F on O's site next to Nb on Hf's site in monoclinic HfO2 (P21/c) (charge +1, spin 1/2, on the O site with 3 Hf at a mean 2.08 Å, about C1 symmetry, nucleus: Hf with 7 O at 2.03 to 2.28 Å, 3.35 Å from the atom with the most spin) was studied in DD-PBE0 on HSE06 geometries (remark: hardly checked against measurements for such a metal; the isotropic part lacks core polarization), where its isotropic ¹⁷⁷Hf hyperfine coupling a equals 10.7 MHz and its axial ¹⁷⁷Hf hyperfine coupling b (A∥ = a + 2b) equals 0.52 MHz.